With PBEsol+DMFT, we obtain for As substituting for Au in TiAu2 (I4/mmm) (1 in 18) a largest lasting moment of a d shell in the paramagnet of 0.642 μB and a largest instantaneous moment of a d shell of 1.693 μB. Calculations on TaNi5(100) surface (C2/m, No. 12) (7.6-Å-thick slab) with HSE12s yield a density of states within about 0.2 eV of the Fermi level of 0.454 states/eV per atom. Calculations on Bi substituting for Ge in SrMgGe (Pnma) (1 in 8) with LAK (remark: doubtful: it includes the strain energy of another functional's geometry) yield a substitution energy of 0.22 eV. With rVV10, we obtain for an I atom occupying a Se lattice site (site 2 of 3) in α-As2Se3 (substitution level 1/24) a substitution energy of 0.22 eV. With r2SCAN+D4, we obtain for La2OS2 (Cmc21, No. 36) an electron effective mass of 0.66 electron masses. With r2SCAN+SOC, we obtain for a Sc atom occupying an Au lattice site in B11 TiAu (substitution level 1/16) (remark: doubtful: it includes the strain energy of another functional's geometry) a substitution energy of 1.01 eV. With PET-OMAD-S (machine-learned potential), we obtain for In4PAsBi2 (Amm2) an elastic Debye temperature of 170.6 K. With HSE06, we obtain for Pb4S3Se (P21/m, No. 11) a calculated band gap of 0.83 eV. Calculations on a Be atom occupying an Al lattice site in NiAl2O4 (I41/amd, No. 141) (substitution level 1/8) with PBEsol yield a substitution energy of 2.46 eV. Calculations on BeZn3S4 (P-43m, No. 215) with PBEsol yield a mean electronic relative permittivity of 5.888, a long-wavelength refractive index (mean over directions) of 2.427 and a birefringence (extraordinary less ordinary index) of 0.000. With r²SCAN, we obtain for the (11-20) surface of Sc4Ag2ZnGa (R-3m) (4.7 Å film) a surface energy of 1.33 J/m². Calculations on a Pb atom occupying a Ge lattice site (site 1 of 2) in La8Ge5Te (I-4, No. 82) (substitution level 1/10) with PBEsol yield a substitution energy of 0.54 eV. Calculations on the (010) surface of SrAgBi (Pnma) (9.9 Å film) with HSE06 yield an ionization energy of 3.55 eV. Calculations on La3NOS2 (C2/m, No. 12) with MACE-MPA-0 (machine-learned potential) yield a shear modulus (Hill average) of 36.06 GPa, a Young's modulus (Hill average) of 92.05 GPa, a Poisson's ratio (Hill average) of 0.276, a longitudinal speed of sound in a polycrystal of 4.724 km/s, a transverse speed of sound in a polycrystal of 2.626 km/s and an elastic Debye temperature of 305.4 K. With PET-OMat-S (machine-learned potential), we obtain for Ca4Mg(110) surface (P-421c, No. 114) (14.9-Å-thick slab) a surface energy of 0.36 J/m². Calculations on a neutral interstitial H atom in CuIn4AlO8 (F-43m, No. 216) (28 atoms per supercell, pure elements as reference) with MACE-MPA-0 (machine-learned potential) yield a formation energy of 0.20 eV.